{"compound": "Ga1 Ge5 Pt3", "space_group": "Imm2", "system": "interstitial H", "method": "r²SCAN", "single-atom hydrogen binding energy in the host [eV]": -1.12, "relaxation volume of one H interstitial [Å^3]": 8.0, "change in total magnetic moment of the cell on adding one H atom [Bohr magnetons]": 0.00}
{"compound": "copper(I) perrhenate", "space_group": "Cmcm", "method": "HSE06", "magnetic moment per atom [μ_B/atom]": 0.00}
{"compound": "Ag2 As1 F7", "space_group": "Fd-3m", "method": "r2SCAN+rVV10", "shear modulus of elasticity [GPa]": 5, "elastic modulus (E) [GPa]": 15}
{"compound": "Rb1 S10 Ta1 W4", "space_group": "Amm2", "method": "HSE06", "theoretical energy gap including spin-orbit interaction [eV]": 1.91}
{"compound": "C2 Hf2 N1 Zr1", "space_group": "P4/nmm", "method": "r²SCAN", "formation energy per atom [eV per atom]": -1.41}
{"compound": "Ni2Sn", "space_group": "P63/mmc", "method": "GGA-PBEsol", "formation energy per atom [eV per atom]": -0.19}
{"compound": "Ca3 Lu2 O6", "space_group": "C2/m", "method": "HSE06", "theoretical bandgap energy [eV]": 5.63}
{"compound": "Ag2 Br2 Cu1 Se1", "space_group": "Imm2", "method": "r²SCAN", "mean atomic volume [Å³ per atom]": 25.5}